DFT results

We ran HSE06 hybrid DFT on HfPN₃ (C2/c) and found that its calculated E_gap is 3.54 eV.

We ran r2SCAN+rVV10 on Cs₃K₂AuAs₂ (R3̄m) and found that its calculated E_gap is 1.50 eV.

When ordered CsI₀.₈Cl₀.₂ (Immm) is calculated with HSE06 hybrid DFT, the calculated E_gap is 4.97 eV.

We ran r2SCAN meta-GGA on LaCo₃Si₂ (P6/mmm) and found that its calculated E_gap is 0.00 eV.

When KPdH2Cl8 (P-1) is calculated with HSE06 hybrid DFT, the calculated E_gap is 1.60 eV.

When NiTeSe₂ (P2₁) is calculated with HSE06 hybrid DFT, the calculated E_gap is 1.34 eV.

We ran r2SCAN+rVV10 on CuHgSI (Pna2₁) and found that its calculated E_gap is 0.94 eV.

When KAuUTe₃ (Cmcm) is calculated with HSE06 hybrid DFT, the calculated E_gap is 1.25 eV.

When Sr₄InBi (Pmmn) is calculated with HSE06 hybrid DFT, the calculated E_gap is 0.00 eV.

When C3H5N7O2 (Cc) is calculated with HSE06 hybrid DFT, the calculated E_gap is 4.16 eV.

We ran HSE06 hybrid DFT on Sr₂MnPtO₆ (I4/m) and found that its calculated E_gap is 0.18 eV.

We ran HSE06 hybrid DFT on RbAgMnBr₆ (P312) and found that its calculated E_gap is 0.51 eV.